DFT results

Q: What does PET-OMat-S (machine-learned potential) give for hexagonal B2Ti?
A: The B_0 is 248 GPa.
Experiment gives B2Ti (P6/mmm) a bulk modulus of 240 GPa (hexagonal, from single-crystal elastic constants).

Task: estimate the MACE-MPA-0 (machine-learned potential) result for rutile O2Sn.
Answer: B_0 174 GPa
Experimentally, it has a bulk modulus of 203 GPa (rutile).

Q: What does SevenNet-0 (machine-learned potential) give for AlMn5Ti6 in Immm?
A: The B_0 is 162 GPa.

Task: estimate the GGA-PBEsol result for Al2CdO4 in Imma (in the CdFe2O4 lattice).
Answer: B_0 138 GPa

Task: estimate the GGA-PBEsol result for Au5Ta in Cmmm.
Answer: B_0 185 GPa

Task: estimate the LDA result for BaBiK in F-43m.
Answer: B_0 21 GPa

Q: What does PET-OMat-S (machine-learned potential) give for Ni4VY in F-43m (remark: not the ground state)?
A: The B_0 is 130 GPa.

Task: estimate the HSE result for L12 Pt3V.
Answer: B_0 240 GPa

Q: What does MACE-MPA-0 (machine-learned potential) give for Fe4TaZn in F-43m?
A: The B_0 is 185 GPa.

Q: What does SOGGA give for F6TlU in R-3?
A: The B_0 is 16 GPa.

Q: What does PET-MAD-S 1.6 (machine-learned potential) give for LaRhAl4Si2 in P4/mmm?
A: The B_0 is 96 GPa.

Q: What does PET-MAD-S 1.6 (machine-learned potential) give for MgSc2Se2Te2 in C2 (in the MgAl2Se2Te2 lattice)?
A: The B_0 is 39 GPa.